Simulation summary

We ran HSE06 hybrid DFT on Au₂CeIn [Fm3̄m, cubic] and found that its net magnetic moment μ is 0.25 μ_B/atom.
When Co₃RuSc₂ [R3̄m, rhombohedral] is calculated with WC, the net magnetic moment μ is 0.37 μ_B/atom.